With r²SCAN, we obtain for Mo1 N2 Ni1 (No. 194) a cell volume per atom of 10.9 Å³ per atom.

Calculations on Si6 Sn1 (No. 12) with r²SCAN yield a cell volume per atom of 21.6 Å³ per atom.

With r2SCAN+rVV10, we obtain for Rh2ZrS5 (P-1) a cell volume per atom of 19.1 Å³ per atom.

Calculations on Cu3 O6 Y1 (No. 12) with r²SCAN yield a cell volume per atom of 12.8 Å³ per atom.

Calculations on La2 Mg1 Se6 Zr1 (No. 58) (spin-unpolarized) with r²SCAN yield a cell volume per atom of 24.6 Å³ per atom.

Calculations on GdIn3O6 (P-3m1) with r²SCAN yield a cell volume per atom of 14.1 Å³ per atom.

With r²SCAN, we obtain for Pd2O3 (P2/m) a cell volume per atom of 11.2 Å³ per atom.

With r2SCAN+U, we obtain for F7 Fe1 Ni2 (No. 2) a cell volume per atom of 11.3 Å³ per atom.

Calculations on Co2 Mo2 Si2 Zr3 (No. 4) with r²SCAN yield a cell volume per atom of 15.9 Å³ per atom.

Calculations on Ag1 B1 Hf2 O6 (No. 7) with r²SCAN yield a cell volume per atom of 11.1 Å³ per atom.

With r²SCAN, we obtain for Co2 Fe1 Si5 (No. 12) (spin-unpolarized) a cell volume per atom of 11.9 Å³ per atom.

Calculations on Sr3Al4P2 (P-4m2) (no spin) with r²SCAN yield a cell volume per atom of 25.5 Å³ per atom.